First-principles data

| Formula | Method | Remark | Result |
|---|---|---|---|
| a single B adatom on Ru(0001) | transition-state theory on r²SCAN+rVV10 | this method missed its lab check on barriers | adatom hop rate per path along the easy diffusion direction at 25 °C 13000 s⁻¹; adatom hop rate per path along the easy diffusion direction at 100 °C 790000 s⁻¹; adatom hop rate per path along the easy diffusion direction at 250 °C 8.5e+07 s⁻¹; adatom hop rate per path along the easy diffusion direction at 400 °C 1.1e+09 s⁻¹ |
| a single H adatom on Cu(111) | transition-state theory on RPBE with r²SCAN+rVV10's prefactor | the same calculation in r2SCAN+rVV10 missed its lab check on barriers | adatom hop rate per path along the easy diffusion direction at 25 °C 1.2e+11 s⁻¹; adatom hop rate per path along the easy diffusion direction at 100 °C 3.2e+11 s⁻¹ |
| single adatom of Ru on Mo(110) with one quarter of its top-layer sites taken by Cr | transition-state theory on r²SCAN+rVV10 with PBEsol's prefactor | not checked against measurements; the added element's arrangement is assumed | adatom hop rate per path along the easy diffusion direction at 25 °C 8.3 s⁻¹; adatom hop rate per path along the easy diffusion direction at 100 °C 1600 s⁻¹; adatom hop rate per path along the easy diffusion direction at 250 °C 660000 s⁻¹; adatom hop rate per path along the easy diffusion direction at 400 °C 1.8e+07 s⁻¹ |
| single adatom of Cu on Ta(110) with one quarter of its top-layer sites taken by Al | transition-state theory on PBEsol with r²SCAN+rVV10's prefactor | not checked against measurements; the added element's arrangement is assumed | adatom hop rate per path along the easy diffusion direction at 25 °C 4500 s⁻¹; adatom hop rate per path along the easy diffusion direction at 100 °C 240000 s⁻¹; adatom hop rate per path along the easy diffusion direction at 250 °C 2.2e+07 s⁻¹; adatom hop rate per path along the easy diffusion direction at 400 °C 2.7e+08 s⁻¹ |
| single Mo adatom on the W(110) surface | transition-state theory on r²SCAN+rVV10 | this method missed its lab check on barriers | adatom hop rate per path along the easy diffusion direction at 25 °C 0.033 s⁻¹; adatom hop rate per path along the easy diffusion direction at 100 °C 19 s⁻¹; adatom hop rate per path along the easy diffusion direction at 250 °C 27000 s⁻¹; adatom hop rate per path along the easy diffusion direction at 400 °C 1.5e+06 s⁻¹ |